Computed values

MACE-MPA-0 (machine-learned potential) predicts that tetragonal Rh2CuInB [P4/mmm, tetragonal] (remark: without LO-TO splitting) has a highest Γ-point phonon frequency of 558 cm^-1.